Computed values

* bare Mo(110) vs. methylated amorphous SiO<sub>2</sub> standing in for SiOCH, σ(Si-CH<sub>3</sub>) = 2.8 nm⁻², σ(OH) = 1.4 nm⁻², initial uptake of MoCl5 after the inhibitor 3-hexyne (100 Pa; a full layer wherever it stays), precursor partial pressure 10 Pa: transition-state theory on rev-vdW-DF2//r2SCAN+rVV10 (no better than guessing on published processes) (remark: this method missed its lab check on sticking probabilities; first steps on ideal surfaces, not a film's selectivity; one patch of a glass that a learned potential made; the limits are for a further step that takes 1 s or no time; the slab may have a lower form; this approach missed its lab check on selectivity; uptake on Mo(110) is rough) lower bound on the uptake rate on Mo(110) relative to that on SiOCH at 250 °C, as log10 1.2, lower bound on the uptake rate on Mo(110) relative to that on SiOCH at 400 °C, as log10 -2.0, lower bound on the uptake rate on Mo(110) relative to that on SiOCH at 550 °C, as log10 -4.1, upper limit of log10(R_Mo(110)/R_SiOCH) for uptake at 250 °C 4.1, upper limit of log10(R_Mo(110)/R_SiOCH) for uptake at 400 °C 3.5, upper limit of log10(R_Mo(110)/R_SiOCH) for uptake at 550 °C 3.0